crystal & space group & functional & result \\
\hline
Ge$_{3}$PbC$_{4}$ & P$\bar{6}$m2 & rev-vdW-DF2 & elastic stiffness c44 5.59 GPa; ν (Hill average) 0.285 \\
Cu$_{2}$RuW & I$\bar{4}$m2 & PET-OMat-S (machine-learned potential) & elastic stiffness c44 94.72 GPa; ν (Hill average) 0.360 \\
CsPbGaCl6 & P312 & MACE-MPA-0+D3(BJ) (machine-learned potential) & elastic stiffness c44 6.83 GPa; ν (Hill average) 0.399; polycrystalline longitudinal elastic wave velocity v$_{l}$ 2.503 km s⁻¹; v$_{t}$ (polycrystal) 1.025 km s⁻¹; elastic Debye temperature θ$_{D}$ 105.6 K \\
NaIrSe2 & P-3m1 & PET-OMat-S (machine-learned potential) & elastic stiffness c44 21.32 GPa; ν (Hill average) 0.270; polycrystalline longitudinal elastic wave velocity v$_{l}$ 3.750 km s⁻¹; v$_{t}$ (polycrystal) 2.106 km s⁻¹; elastic Debye temperature θ$_{D}$ 252.2 K \\
Zn$_{2}$Cu$_{2}$SrBa & P$\bar{3}$m1 & HSE06 & elastic stiffness c44 7.40 GPa; ν (Hill average) 0.430; polycrystalline longitudinal elastic wave velocity v$_{l}$ 2.781 km s⁻¹; v$_{t}$ (polycrystal) 0.974 km s⁻¹; elastic Debye temperature θ$_{D}$ 111.2 K \\
La2AuCu & Fm-3m & BEEF-vdW & elastic stiffness c44 20.43 GPa; ν (Hill average) 0.355; polycrystalline longitudinal elastic wave velocity v$_{l}$ 3.115 km s⁻¹; v$_{t}$ (polycrystal) 1.478 km s⁻¹; elastic Debye temperature θ$_{D}$ 165.8 K \\
BiCaAsO$_{6}$ & P312 & MACE-MPA-0 (machine-learned potential) & elastic stiffness c44 39.44 GPa; ν (Hill average) 0.299; polycrystalline longitudinal elastic wave velocity v$_{l}$ 5.395 km s⁻¹; v$_{t}$ (polycrystal) 2.887 km s⁻¹; elastic Debye temperature θ$_{D}$ 402.1 K \\
ScSr$_{2}$SbO$_{6}$ & R$\bar{3}$ & SevenNet-0+D3(BJ) (machine-learned potential) & elastic stiffness c44 36.18 GPa; ν (Hill average) 0.415; polycrystalline longitudinal elastic wave velocity v$_{l}$ 5.762 km s⁻¹; v$_{t}$ (polycrystal) 2.194 km s⁻¹; elastic Debye temperature θ$_{D}$ 313.9 K \\
Rh$_{2}$SrB$_{2}$N & I4/mmm & SevenNet-0 (machine-learned potential) & elastic stiffness c44 45.09 GPa; ν (Hill average) 0.406; polycrystalline longitudinal elastic wave velocity v$_{l}$ 5.875 km s⁻¹; v$_{t}$ (polycrystal) 2.335 km s⁻¹; elastic Debye temperature θ$_{D}$ 334.7 K \\
Bi$_{2}$Al$_{3}$AgTe$_{2}$ & P$\bar{4}$m2 & PBEsol & elastic stiffness c44 24.72 GPa; ν (Hill average) 0.317; polycrystalline longitudinal elastic wave velocity v$_{l}$ 3.524 km s⁻¹; v$_{t}$ (polycrystal) 1.825 km s⁻¹; elastic Debye temperature θ$_{D}$ 193.7 K \\
rhombohedral NaNiCl3 & R-3 & PBEsol & elastic stiffness c44 15.99 GPa; maximum local spin moment 1.463 μB; ν (Hill average) 0.300; polycrystalline longitudinal elastic wave velocity v$_{l}$ 4.384 km s⁻¹; v$_{t}$ (polycrystal) 2.345 km s⁻¹; elastic Debye temperature θ$_{D}$ 284.8 K \\
TiNbGe & P$\bar{6}$2m & PBEsol & elastic stiffness c44 103.2 GPa; ν (Hill average) 0.291; polycrystalline longitudinal elastic wave velocity v$_{l}$ 6.226 km s⁻¹; v$_{t}$ (polycrystal) 3.380 km s⁻¹; elastic Debye temperature θ$_{D}$ 444.8 K \\